## Ni5AlSb in P4/mmm, #123
HSE results
calculated energy gap including spin-orbit interaction: 0.00 eV

## LaIrGeN in P4/nmm, #129
r²SCAN results
calculated energy gap including spin-orbit interaction: 0.00 eV